crystal	symmetry	case	method	work function φ [eV]
Pt2B	-	(010) film, about 8 Å thick, with Ni for the outermost Pt	LDA	5.04
AgCu9	C2/m	(100) surface, 12.1 Å film	r²SCAN	4.29
LaPd4Sn2 intermetallic	I4/mcm, no. 140	(101) face, 14.6 Å film	GGA-PBEsol	4.14
SrLaIr2Ge4	Amm2	(010) surface, 8.8 Å film	GGA-PBEsol	3.66
Pd8As2P	C2/m, no. 12	(100) face, 20.2 Å film	SCAN+rVV10	4.88
MoRh2Al intermetallic	P4/mmm, no. 123	(110) face, 4.0 Å film	HSE	4.66
scandium tin oxide Sc6Sn2O	P-3m1, no. 164	(0001) face, 5.1 Å film	HSE	3.80
hafnium cobalt silicide HfCoSi3	Cmmm, no. 65	(100) face, 5.7 Å film	GGA-PBEsol	4.75